DFT results

According to TASK on r2SCAN geometries, AlN (P63mc) with Te on 1.39% of the N sites (6.7×10²⁰ cm⁻³) (periodic array of neutral dopants, at the undoped r2SCAN lattice, site symmetry m, no spin-orbit coupling) (remark: not checked against measurements) has a calculated majority-channel Te p gap-level centroid, E − E_VBM of 0.69 eV, a calculated lower band edge of the majority-spin Te p defect band within the gap, above EV of 0.48 eV, a calculated top of the spin-majority Te p states within the gap relative to the valence band maximum of 0.89 eV, an occupied fraction of the majority-spin Te p-derived defect level in the energy gap of 100 % and a Te projection of the majority-spin Te p-like in-gap band of 40 %.